DFT results

| compound | space group | method | reflectivity at 450 nm [%] | reflectivity at 550 nm [%] | reflectivity at 633 nm [%] | reflectivity at 650 nm [%] |
|---|---|---|---|---|---|---|
| HfNb2Be9 | R-3m | r2SCAN | 51 | 52 | 55 | 56 |
| Ag2MgBa | Pmmn, no. 59 | r2SCAN | 62 | 68 | 70 | 71 |
| AlVRh2 | I4/mmm, no. 139 | r2SCAN | 54 | 57 | 54 | 53 |
| Tl3Tb | Pm-3m, no. 221 | r2SCAN | 65 | 72 | 75 | 75 |
| Mn6DyGe6 | P6/mmm, no. 191 | r2SCAN | 46 | 48 | 55 | 55 |
| GaZnZr2 | P4/mmm, no. 123 | r2SCAN | 49 | 48 | 51 | 52 |
| Ga3Zr | I4/mmm, no. 139 | r2SCAN | 60 | 56 | 51 | 51 |
| La2Pt4Al3Si | P-4m2 | r2SCAN | 49 | 47 | 54 | 56 |
| Zn7Pd4La3 | C2/m, no. 12 | r2SCAN | 50 | 60 | 65 | 65 |
| Au2Ca3 | P4/mbm, no. 127 | r2SCAN | 61 | 72 | 72 | 71 |
| Ru3CrNb4 | P4/mmm, no. 123 | r2SCAN | 58 | 58 | 61 | 61 |
| Ni2Ti2GeSb | I-42d, no. 122 | r2SCAN | 53 | 50 | 49 | 48 |
| SnRh2Ca8 | C2/m, no. 12 | r2SCAN | 42 | 49 | 53 | 53 |
| Au6BaSb2 | P4/mmm, no. 123 | r2SCAN | 56 | 53 | 52 | 51 |
| Mo3W4 | I4/mmm, no. 139 | r2SCAN | 54 | 57 | 58 | 57 |
| InIrTi2 | P4/mmm, no. 123 | r2SCAN | 49 | 51 | 58 | 59 |